Simulation summary

## Nb4N5 on top of AlN(0001)
r2SCAN with HSE06 band edges results
remark: this method failed its lab check
Schottky barrier height for electrons: 3.05 eV
Schottky barrier height for holes: 2.56 eV

## TiSi2 on top of Si(111), with Ir segregated at the interface
r2SCAN with HSE06 band edges results
remark: this method failed its lab check
Schottky barrier height for electrons: 0.54 eV
Schottky barrier height for holes: 0.58 eV

## AuAl2 on top of GaAs(001)
r2SCAN with HSE06 band edges results
remark: this method failed a lab check: a barrier's change between two contacts on one III–V crystal; this method failed a lab check: a barrier's change between two nitrides or other such compounds on Si or Ge
Schottky barrier height for electrons: 0.77 eV
Schottky barrier height for holes: 0.46 eV

## Au2Pb on top of 4H-SiC(000-1)
r2SCAN with HSE06 band edges results
remark: this method failed its lab check
Schottky barrier height for electrons: 1.66 eV
Schottky barrier height for holes: 1.48 eV